When ZrSSe [P3̄m1] is calculated with PBE+D3(BJ), the lattice constant a is 3.683 Å, the lattice constant c is 11.77 Å, the density is 4.859 g/cm³ and the mean distance to the nearest neighbour is 2.621 Å.